We ran r2SCAN+rVV10 on the reaction Si-O + H2 → Si-H + H-O of one molecule with one Si-O bond in porous organosilicate glass (SiCOH) with a CH3:Si ratio of 2:3 (Si₂₇C₁₈O₄₅H₅₄ model) (at one 1.62 Å bond picked as typical, with the attacked Si bonded to 3 O and 1 C, and the leaving O to 2 Si at an angle of 139° to the bond, with the molecule beside it, before it reacts) (remark: the glass is a bond-switching model) and found that its Bader charge of the attacked Si is 3.16 e, its Bader charge of the leaving O is -1.64 e, its Bader charge of the molecule's attacking H is -0.04 e and its Bader charge of the transferred H is 0.03 e.
We ran r2SCAN+rVV10 on the reaction Si-CH3 + HCl → Si-Cl + CH4 of one molecule with one Si-CH3 bond in a-SiCN:H with 39 at.% H (modeled as Si₃₆N₂₂C₂₈H₅₄) (at one 1.87 Å bond picked as typical, with the attacked Si bonded to 1 H and 3 C, and the leaving C to 3 H and 1 Si at angles of 105°, 113° and 114° to the bond, before the molecule comes) (remark: the glass is a bond-switching model) and found that its Bader charge of the attacked Si is 2.74 e and its Bader charge of the leaving C is -0.72 e.